Computed values

4H-carborundum in P6₃mc, complex formed by fluorine at an interstitial site and boron at the silicon position (Fᵢ–B_Si), 4H polytype, charge 0, on the Si site with 4 C at 1.89 to 1.90 Å, atom: C with 1 F at 1.49 Å and 3 Si at 1.86 to 1.89 Å, 1.5 Å from the defect by HSE06 ΔSCF on r2SCAN geometries (remark: such values missed their lab check) => core-level C 1s binding-energy shift (relative to the same site in the perfect crystal) 2.20 eV, core-level C 1s binding-energy shift (relative to the mean over C's sites in the perfect crystal) 2.17 eV
hydroxylated α-cristobalite SiO₂(101) (4.9 single silanols/nm²), reaction O-[C3H9Si]* + MoO2Cl2 → O-MoOCl2(O[C3H9Si])* at a full inhibitor layer of (dimethylamino)trimethylsilane (bound by SiMe3(NMe2) + H* → SiC3H9* + C2H7N; 2.5 per nm²), surface cell area 1.63 nm² by HSE06-D3(BJ)//r2SCAN+rVV10 (remark: not checked against measurements) => transition-state energy (relative to the separated reactants) 1.43 eV, activation barrier (from the adsorbed state) 1.97 eV, reaction energy (from the separated reactants to the adsorbed products) -0.57 eV